At the AM05 level, the Mn-Ir compound Mn7Ir in I4/mmm shows a magnetization M of 2.53 μB/atom.